Simulation summary

glassy Hf0.5Ta0.5O2.25 was studied in DFT-r2SCAN (remark: a learned potential made the glass), where its zero-frequency dielectric constant equals 20.295. Within DFT-r2SCAN, amorphous Si74Ca26 oxynitride with 35% N (remark: a learned potential made the glass) is found to have a zero-frequency dielectric constant of 7.841. amorphous La63Al19Hf9Y9 oxynitride with 32% N was studied in DFT-r2SCAN (remark: a learned potential made the glass), where its zero-frequency dielectric constant equals 23.707. glassy aluminum silicon lanthanum oxynitride (Al0.64Si0.29La0.07O1.156N0.326) was studied in DFT-r2SCAN (remark: a learned potential made the glass), where its zero-frequency dielectric constant equals 9.353. glassy Ge-Se-Te (40 at.% Se and 20 at.% Te, balance Ge) was studied in DFT-r2SCAN (remark: a learned potential made the glass), where its zero-frequency dielectric constant equals 17.128. Within DFT-r2SCAN, glassy Al0.4Zr0.36Ta0.24O1.92 (remark: a learned potential made the glass) is found to have a zero-frequency dielectric constant of 16.862. Within DFT-r2SCAN, glassy Ti0.61Ta0.28Nb0.06Ba0.05O2.12 (remark: a learned potential made the glass) is found to have a zero-frequency dielectric constant of 24.342. glassy Zn0.46Al0.27Hf0.15In0.12O1.34 was studied in DFT-r2SCAN (remark: a learned potential made the glass), where its zero-frequency dielectric constant equals 12.698. glassy Al0.39Zn0.37Si0.24O1.44 was studied in DFT-r2SCAN (remark: a learned potential made the glass), where its zero-frequency dielectric constant equals 8.024. Within DFT-r2SCAN, glassy SnGaInOx (Sn:Ga:In = 54:24:22) (remark: a learned potential made the glass) is found to have a zero-frequency dielectric constant of 14.095. glassy Te0.6Se0.19Si0.12Ge0.09 was studied in DFT-r2SCAN (remark: a learned potential made the glass), where its zero-frequency dielectric constant equals 19.641. Within DFT-r2SCAN, amorphous Si62B38 oxide (remark: a learned potential made the glass) is found to have a zero-frequency dielectric constant of 3.652. glassy Te0.55Se0.32Ge0.13 was studied in r2SCAN+rVV10 (remark: a learned potential made the glass), where its zero-frequency dielectric constant equals 27.2. amorphous Al56Si44 oxynitride with 36% N was studied in DFT-r2SCAN (remark: a learned potential made the glass), where its zero-frequency dielectric constant equals 8.160. Within DFT-r2SCAN, glassy Si0.56Sr0.23Al0.15B0.06O1.66 (remark: a learned potential made the glass) is found to have a zero-frequency dielectric constant of 6.728. Within DFT-r2SCAN, glassy aluminum boron oxynitride (Al0.74B0.26O1.054N0.297) (remark: a learned potential made the glass) is found to have a zero-frequency dielectric constant of 7.722. glassy Ta0.65Al0.19Si0.16O2.23 was studied in DFT-r2SCAN (remark: a learned potential made the glass), where its zero-frequency dielectric constant equals 11.952. glassy Te0.46Se0.26Ge0.17In0.11 was studied in DFT-r2SCAN (remark: a learned potential made the glass), where its zero-frequency dielectric constant equals 21.864. Within DFT-r2SCAN, amorphous Zn59In41 oxide (remark: a learned potential made the glass) is found to have a zero-frequency dielectric constant of 14.004. glassy Zr0.47Hf0.4Sc0.13O1.94 was studied in DFT-r2SCAN (remark: a learned potential made the glass), where its zero-frequency dielectric constant equals 21.855. Within DFT-r2SCAN, amorphous Ta61Nb17Bi11Ge11 oxide (remark: a learned potential made the glass) is found to have a zero-frequency dielectric constant of 18.710. Within DFT-r2SCAN, glassy Al0.32Zr0.29Hf0.27Ti0.12O1.84 (remark: a learned potential made the glass) is found to have a zero-frequency dielectric constant of 17.699. Within DFT-r2SCAN, glassy boron-carbon-nitrogen-hydrogen (43 at.% B, 26 at.% C, 9 at.% N and 22 at.% H, mass density 2.333 g cm⁻³) (remark: a learned potential made the glass) is found to have a zero-frequency dielectric constant of 9.698. glassy Si0.7P0.21Ca0.09O2.02 was studied in DFT-r2SCAN (remark: a learned potential made the glass), where its zero-frequency dielectric constant equals 4.573.